Computed values

| compound | case | method | remark | result |
|---|---|---|---|---|
| bare Ru(0001) vs. a-TiO2 (4.1 OH/nm²) | initial uptake of bis(ethylcyclopentadienyl)ruthenium after the inhibitor acetylacetone (enol) (100 Pa; a full layer wherever it stays), 10 Pa precursor partial pressure | transition-state theory on r2SCAN+rVV10 (no better than guessing on published processes) | this method missed its lab check on sticking probabilities; first steps on ideal surfaces, not a film's selectivity; one patch of a glass that a learned potential made; this approach missed its lab check on selectivity; uptake on Ru(0001) is rough | log10 of the ratio of the uptake rate on Ru(0001) to that on TiO2 at 150 °C 27.7 |
| one Na atom on a free-standing trigonal-prismatic (1H) WSe2 monolayer with two adjacent Se top-bottom pairs missing | - | RPBE on r2SCAN+rVV10 geometries | not checked against measurements; leaving the opening costs more | energy barrier for passing through the monolayer from the landing site 1.74 eV |